Nb4Co4Si7 [I4/mmm], (101) surface, ending in Si (out of NbSi3) over Si, 2 Nb, 2 Co (out of Co2Si) and 2 Si by r²SCAN => work function 4.66 eV
orthorhombic BaY2O4 [Pnma], interstitial O, growth conditions most conducive to defect formation by r2SCAN with HSE06 band edges (remark: further charges may be stable) => formation energy with Fermi level at valence band top (charge 0) 1.49 eV, formation energy with Fermi level at valence band top (charge -1) 4.11 eV, formation energy with Fermi level at valence band top (charge -2) 6.83 eV
tetragonal Hf2MnCo(100) slab [P4/mmm], half a plane of Hf termination above MnCo by r²SCAN => outer atoms move out from slab middle (Hf) -0.20 Å
orthorhombic HgBeSe2 [Pna21], missing Hg atom by r2SCAN with HSE06 band edges (remark: further charges may be stable) => transition level above valence band (+2/0) 0.32 eV, transition level below conduction band (+2/0) 1.60 eV, transition level above valence band (-1/-2) 0.68 eV, transition level below conduction band (-1/-2) 1.24 eV
BaSn(AsO4)2 [C2/m], (001) surface, ending in half a plane of Ba over O, from the bulk band edges by r²SCAN => ionization energy 4.77 eV
orthorhombic YNiSi2(100) slab [Cmcm], YNiSi2 termination above YNiSi2 by r²SCAN => surface energy 1.66 J/m²
monoclinic Cs3AlGe2O7(061) slab [C2/c], half a plane of O termination above AlO (out of CsAlGe2O2), Cs, CsGe2O (out of CsAlGe2O2), half a plane of O and CsO, from the bulk band edges by r²SCAN => electron affinity 1.30 eV
orthorhombic Ca4MgN [Cmcm] by r2SCAN+rVV10 => site moments (Mg) 0.14 μB
tetragonal ordered Mg0.25Zn0.75Se [I-42m], Se antisite on the Zn site, at (0, 0, 0.5) on the 2b Wyckoff position by r2SCAN with HSE06 band edges => unpaired electrons (charge +2) 0.00, unpaired electrons (charge +1) 1, unpaired electrons (charge 0) 0.00, unpaired electrons (charge -1) 1, unpaired electrons (charge -2) 0.00
SrYF5 [C2/c], O on F's site, site 4e at 0 0.88 0.25 by HSE => transition level above valence band (0/-1) 4.08 eV, transition level below conduction band (0/-1) 5.41 eV
C15 LaNi2(111) slab, half a plane of La termination above 3 Ni by r²SCAN => work function 2.26 eV
low-temperature monoclinic BaBiO3(111) slab [P21/c], 2 O termination above 2 O and O, from the bulk band edges by r²SCAN => electron affinity 4.46 eV